DFT results

hexagonal KZnP in No. 194
functional: r2SCAN+rVV10
density: 3.16 g/cc
formation energy with respect to competing phases: -103 meV per atom
cohesive energy per atom: 2.63 eV atom⁻¹

rock-salt LaO in No. 225
functional: DFT (r2SCAN)
density: 7.54 g/cc
cohesive energy per atom: 6.44 eV atom⁻¹
density of states at the Fermi energy: 0.52 per eV per atom

cubic BaRu4P12 in No. 204
functional: DFT (r2SCAN)
density: 5.65 g/cc
formation energy with respect to competing phases: 32 meV per atom
cohesive energy per atom: 4.66 eV atom⁻¹
density of states at the Fermi energy: 0.21 per eV per atom

cubic NiGe2 in No. 225
functional: DFT-PBEsol
density: 7.44 g/cc
formation energy with respect to competing phases: 16 meV per atom
density of states at the Fermi energy: 0.36 per eV per atom

AlB2-type NbB2 in No. 191
functional: DFT (r2SCAN)
density: 6.86 g/cc
formation energy with respect to competing phases: 2 meV per atom
cohesive energy per atom: 7.00 eV atom⁻¹
density of states at the Fermi energy: 0.33 per eV per atom
measured: density = 6.97 g/cm³ (hexagonal), cohesive energy = 7.05 eV per atom (hexagonal, atomization energy from thermochemical data at 298 K)

rhombohedral GaSiPSe in No. 160
functional: r2SCAN+rVV10
density: 3.85 g/cc
formation energy with respect to competing phases: 58 meV per atom
cohesive energy per atom: 3.91 eV atom⁻¹

tetragonal Zr2Ge in No. 140
functional: DFT-PBEsol
density: 7.27 g/cc
formation energy with respect to competing phases: -22 meV per atom
density of states at the Fermi energy: 0.49 per eV per atom

hexagonal Na3Te2I in No. 194
functional: r2SCAN+rVV10
density: 3.86 g/cc
formation energy with respect to competing phases: 41 meV per atom
cohesive energy per atom: 2.66 eV atom⁻¹

Zr2WC3 in P-3m1
functional: DFT (r2SCAN)
density: 9.29 g/cc
formation energy with respect to competing phases: 82 meV per atom
cohesive energy per atom: 7.67 eV atom⁻¹
density of states at the Fermi energy: 0.24 per eV per atom

orthorhombic Be2GeS4 in No. 31
functional: DFT (r2SCAN)
density: 2.92 g/cc
formation energy with respect to competing phases: 45 meV per atom
cohesive energy per atom: 4.15 eV atom⁻¹

tetragonal ZnIn2GeN4 in No. 121
functional: DFT (r2SCAN)
density: 6.57 g/cc
formation energy with respect to competing phases: 47 meV per atom
cohesive energy per atom: 3.83 eV atom⁻¹

cubic NiSi2 in No. 225
functional: DFT (r2SCAN)
density: 4.89 g/cc
formation energy with respect to competing phases: -29 meV per atom
cohesive energy per atom: 5.00 eV atom⁻¹
density of states at the Fermi energy: 0.27 per eV per atom
measured: density = 4.8 g/cm³ (300 K)

hexagonal Ti2Mo2CN3 in No. 194
functional: DFT (r2SCAN)
density: 7.24 g/cc
formation energy with respect to competing phases: 33 meV per atom
cohesive energy per atom: 6.46 eV atom⁻¹
density of states at the Fermi energy: 0.30 per eV per atom

rhombohedral In2Sb2Te3 in No. 166
functional: rev-vdW-DF2
density: 6.55 g/cc
formation energy with respect to competing phases: 1 meV per atom
density of states at the Fermi energy: 0.26 per eV per atom

tetragonal MgNi4Cd2Sn in No. 123
functional: DFT-PBEsol
density: 8.77 g/cc
formation energy with respect to competing phases: 56 meV per atom
density of states at the Fermi energy: 0.54 per eV per atom

orthorhombic NbVB2 in No. 38
functional: DFT (r2SCAN)
density: 6.69 g/cc
formation energy with respect to competing phases: 51 meV per atom
cohesive energy per atom: 6.70 eV atom⁻¹
density of states at the Fermi energy: 0.27 per eV per atom

monoclinic KNiF5 in No. 14
functional: DFT (r2SCAN)
density: 3.46 g/cc
formation energy with respect to competing phases: -28 meV per atom
cohesive energy per atom: 3.58 eV atom⁻¹

monoclinic Lu2Bi2Ti3O12 in No. 14
functional: r2SCAN+U
density: 7.92 g/cc
formation energy with respect to competing phases: -3 meV per atom

monoclinic HgTe6 in No. 5
functional: r2SCAN+rVV10
density: 6.86 g/cc
formation energy with respect to competing phases: 3 meV per atom
cohesive energy per atom: 2.27 eV atom⁻¹

monoclinic Tl5VO5 in No. 4
functional: r2SCAN+rVV10
density: 8.63 g/cc
formation energy with respect to competing phases: 20 meV per atom
cohesive energy per atom: 4.21 eV atom⁻¹

orthorhombic Li5Si2B12 in No. 38
functional: DFT (r2SCAN)
density: 1.80 g/cc
formation energy with respect to competing phases: 72 meV per atom
cohesive energy per atom: 5.00 eV atom⁻¹

rhombohedral RbSnH3 in No. 160
functional: r2SCAN+rVV10
density: 3.39 g/cc
cohesive energy per atom: 2.34 eV atom⁻¹

orthorhombic TaW2C2N in No. 38
functional: DFT (r2SCAN)
density: 15.39 g/cc
formation energy with respect to competing phases: 37 meV per atom
cohesive energy per atom: 7.85 eV atom⁻¹
density of states at the Fermi energy: 0.11 per eV per atom

monoclinic WO2
functional: DFT (r2SCAN)
density: 10.77 g/cc
formation energy with respect to competing phases: 7 meV per atom
cohesive energy per atom: 6.64 eV atom⁻¹
density of states at the Fermi energy: 0.13 per eV per atom
measured: density = 10.82 g/cm³ (δ, theoretical (X-ray) density), cohesive energy = 6.63 eV per atom (atomization enthalpy at 298 K, from measured heats, thermochemical cycle)

orthorhombic Ti3GeN in No. 63
functional: DFT (r2SCAN)
density: 5.72 g/cc
formation energy with respect to competing phases: -36 meV per atom
cohesive energy per atom: 5.81 eV atom⁻¹
density of states at the Fermi energy: 0.47 per eV per atom

hexagonal Nb9PS8 in No. 187
functional: DFT (r2SCAN)
density: 6.62 g/cc
formation energy with respect to competing phases: 87 meV per atom
cohesive energy per atom: 5.81 eV atom⁻¹
density of states at the Fermi energy: 0.60 per eV per atom

cubic Hf2Ir in No. 227
functional: DFT (r2SCAN)
density: 15.51 g/cc
formation energy with respect to competing phases: 43 meV per atom
cohesive energy per atom: 7.39 eV atom⁻¹
density of states at the Fermi energy: 0.87 per eV per atom

cubic BaSrMgMoO6 in No. 216
functional: DFT-PBEsol
density: 5.80 g/cc
formation energy with respect to competing phases: 10 meV per atom

hexagonal MoSe2 in No. 187
functional: r2SCAN+rVV10
density: 6.81 g/cc
formation energy with respect to competing phases: -235 meV per atom
cohesive energy per atom: 4.56 eV atom⁻¹
measured: MoSe2 (P63/mmc): density = 6.9 g/cm³, cohesive energy = 4.55 eV per atom (heats of formation)

tetragonal AgCuInGaTe4 in No. 82
functional: r2SCAN+rVV10
density: 6.00 g/cc
formation energy with respect to competing phases: 5 meV per atom
cohesive energy per atom: 3.19 eV atom⁻¹

Li2Pd2H3 in P4/mmm
functional: DFT-PBEsol
density: 6.31 g/cc
formation energy with respect to competing phases: 29 meV per atom
density of states at the Fermi energy: 0.15 per eV per atom

orthorhombic Pd3Zn4 in No. 71
functional: DFT (r2SCAN)
density: 9.90 g/cc
formation energy with respect to competing phases: 15 meV per atom
cohesive energy per atom: 3.12 eV atom⁻¹
density of states at the Fermi energy: 0.23 per eV per atom